First-principles data

When an isolated Hf adatom at the A-type step (square microfacet) of Ni(111) is calculated with RPBE, the distance to the nearest Ni atom at the step's foot is 2.45 Å, the Bader charge at the step's foot is 1.25 e and the absolute Hirshfeld spin moment at the foot of the step is 0.23 μB.